Q: What does optB88-vdW//rev-vdW-DF2 give for cyclo[CH(SiCl)CHCHCHCH]* → Cp(ads) + SiCl* on the Co/Si-terminated (100) surface of CoSi (remark: not checked against measurements)?
A: The ΔrE for separately adsorbed species is 0.22 eV.

Task: estimate the DD-PBE0 on r²SCAN geometries result for Ag interstitial in hydrogenated amorphous silicon (a-Si:H, 10 at.% H) (in the 0 charge state, mean over the most stable site of each cell) (remark: not checked against measurements; a learned potential made the glass; charge or spin leaves the guest in some cells; the glass settled further in some cells).
Answer: solution energy relative to a free silver atom -1.88 eV

Q: What does DFT-LDA give for a coherent, periodic (111) multilayer of perovskite-phase SrTiO3 and CaHfO3 (2 and 2 cation planes in turn, stress-free, space group R3, pseudocubic axes a ≤ b ≤ c) (remark: the same calculation in r2SCAN+rVV10 missed its lab check; the cell is polar, so this may be a frozen ferroelectric's response; omits the quantum motion that keeps real SrTiO3 non-polar)?
A: The soft phonon frequency for polarization along a is 202 cm-1, the soft-mode frequency along the b axis is 201 cm-1, the soft-mode wavenumber along c is 218 cm-1, the fraction of the a-axis ionic permittivity due to the soft mode is 0.15, the b-axis soft-mode contribution normalized to the b-axis ionic dielectric constant is 0.11 and the soft-mode fraction of the ionic dielectric tensor component ε_ion,cc is 0.12.

Q: What does rev-vdW-DF2//r²SCAN+rVV10 give for the reaction H* + H* → H2(g) (recombinative desorption) at the two atoms of one dimer (Si-H and C-H) on H-covered Si(001)-2×1 (2.36 nm² cell) (remark: not checked against measurements)?
A: The E_rxn to fully separated products is 2.08 eV, the ΔE_rxn (adsorbed products, before desorption) is 2.04 eV and the desorption energy of the gaseous product is 0.04 eV.

Task: estimate the r²SCAN+rVV10 result for a short-circuited metal-insulator-metal stack (metal: Pd(111), insulator: wurtzite AlN(0001)) (single-domain film of 8 cation layers, abrupt interfaces, fcc-Pd coherently strained to the film) (remark: not checked against measurements).
Answer: lowest eigenvalue of the in-plane strain tensor of the electrode matched to the film (tension positive) -2.6 % and maximum principal strain of the electrode matched to the film (tensile positive) -2.6 %

Q: What does DFT (PBEsol) give for Cu2Cd Laves phase (P6_3/mmc) (remark: not checked against measurements)?
A: The squared Drude plasma frequency (ħω_p)² along a is 51.0 eV² and the (ħω_p,c)² is 40.9 eV².

Q: What does ωB97X-D3(BJ) give for gaseous SFCl (name: chlorofluorosulfur)?
A: The harmonic vibrational frequency of mode 1 of 3 (ascending order) is 283 cm-1, the harmonic vibrational frequency of mode 2 of 3 (ascending order) is 574 cm-1 and the harmonic vibrational frequency of mode 3 of 3 (ascending order) is 822 cm-1.

Q: What does RPBE//rev-vdW-DF2 give for the reaction CN* → C* + N* on Si-terminated C54-TiSi2(111) (remark: not checked against measurements; the surface itself rearranges)?
A: The ΔrE for separately adsorbed species is -1.11 eV.

Task: estimate the PBEsol + harmonic transition-state theory on rescaled r²SCAN geometries and vibrations result for migration of the fluorine interstitial in Ni2Si (Pnma) (along [010], where transport is fastest, 1 bar F2 atmosphere, treated as an ideal dilute solution without compound formation) (remark: not checked against measurements).
Answer: common logarithm of the permeability coefficient in atoms per metre per second at 100 °C -4.9, common logarithm of the permeability coefficient in atoms per metre per second at 400 °C 5.1 and common logarithm of the permeability coefficient in atoms per metre per second at 800 °C 9.8

Task: estimate the PBEsol ΔSCF on r²SCAN+rVV10 geometries result for a Cl atom (bonded to Mo, and to Ir of the surface; Cl-Mo 2.57 Å, Cl-surface Ir 2.39 Å; one of 2 alike) of intact adsorbed MoCl5 on clean Ir(111) surface (adsorbate coverage of 0.98 per nm²) (remark: its lab check passed, but had no case like this; may be in another magnetic state).
Answer: chlorine 2p3/2 electron binding energy below the Fermi level after calibration against a single experimental peak 198.08 eV

Task: estimate the ωB97M-V//r²SCAN+rVV10 result for the reaction Hf(CF3COO)* + F* + CF3COOH(g) → Hf(CF3COO)2* + HF(g) at a top Hf atom (originally bonded to 6 F) on (100) surface of HfF4 (1.52 nm² slab cell) (remark: not checked against measurements).
Answer: energy of reaction for ligand uptake -0.59 eV

Task: estimate the r2SCAN meta-GGA result for an interstitial silver atom in B-Ta2O5 (remark: a lower state may be missing; the spin is unsure).
Answer: number of unpaired electrons (q = +5) 0.0, number of unpaired electrons (q = +4) 1, number of unpaired electrons (q = +2) 1, number of unpaired electrons (q = +1) 0.0, local magnetic moment on the Ag atom in charge state +4, within its PAW sphere 0.26 μB and local magnetic moment on the Ag atom in charge state +2, within its PAW sphere 0.43 μB